compound & symmetry & system & method & remark & result \\
\hline
K$_2$Y$_4$Cu$_4$Se$_9$(001) surface & C2/m, No. 12 & outermost layer Se, subsurface Y, Se and Cu, from the bulk band edges & DFT (r2SCAN) & - & ionization potential 4.52 eV \\
MnSnSb$_2$O$_8$(110) surface & Cmmm, No. 65 & outermost layer 2 O, subsurface MnSn & DFT (r2SCAN) & - & work function 6.28 eV \\
monoclinic hafnium oxide & - & nearest-neighbor Ti$_{\mathrm{Hf}}$–F$_{\mathrm{i}}$ pair & DFT (r2SCAN) & Ti_Hf–F_i can rearrange into a lower defect; F_i can rearrange into a lower defect & binding energy (positive if they attract) (Ti_Hf(0) + F_i(-1) → Ti_Hf–F_i(-1)) 0.17 eV; binding energy (positive if they attract) (Ti_Hf(-1) + F_i(-1) → Ti_Hf–F_i(-2)) 0.01 eV; binding energy (positive if they attract) (Ti_Hf(-2) + F_i(-1) → Ti_Hf–F_i(-3)) -0.11 eV \\
SrAgAsO$_4$(010) surface & Cmcm, No. 63 & outermost layer a half-occupied layer of O, subsurface Ag & DFT (r2SCAN) & - & filled surface states above valence top 0.26 eV; tensile surface stress averaged over directions 0.9 N/m \\
ScZrIn(11$\bar{2}$0) surface & P6$_3$/mmc, No. 194 & outermost layer ScZrIn, subsurface ScZrIn & DFT (r2SCAN) & - & outer atoms move out from slab middle (Sc) 0.10 Å; outer atoms move out from slab middle (Zr) -0.23 Å; outer atoms move out from slab middle (In) 0.04 Å \\
ordered Sn$_{0.5}$Ge$_{0.5}$Te & R3m, No. 160 & point defect Ni$_{\mathrm{Ge}}$ & r2SCAN+rVV10 with HSE06 band edges & - & transition level above valence band (0/-2) 0.14 eV; transition level below conduction band (0/-2) 0.14 eV \\
BaZn$_3$(BO$_3$)$_2$F$_2$ & P$\bar{3}$, No. 147 & paired B-on-Zn and Zn-on-B antisites, charge: 0 & DFT (r2SCAN) & - & energy to exchange two nearby atoms 2.52 eV \\
GaAs (gallium arsenide) & - & nearest-neighbor C$_{\mathrm{As}}$–C$_{\mathrm{As}}$ pair & hybrid DFT (HSE06) & - & net spin moment (charge -2) 0 μB \\
CrF$_5$ (chromium pentafluoride) & Pbcm, No. 57 & (010) slab, outermost layer a half-occupied layer of F, subsurface F & r2SCAN+U+rVV10 & - & moment within spheres of topmost atoms (Cr) 0.81 μB \\
ZnTeF$_6$(11$\bar{2}$0) surface & R$\bar{3}$, No. 148 & outermost layer 2 F, subsurface F, from the bulk band edges & hybrid DFT (HSE06) & - & electron affinity 3.22 eV \\
1T-tin diselenide & - & point defect V$_{\mathrm{Se}}$ & r2SCAN+rVV10 with HSE06 band edges & further charges may be stable & emission width at 300 K (hole capture at charge +1) 0.29 eV \\
α-cristobalite germanium dioxide(001) surface & P4$_1$2$_1$2, No. 92 & outermost layer O, subsurface Ge, from the bulk band edges & hybrid DFT (HSE06) & - & ionization potential 10.75 eV \\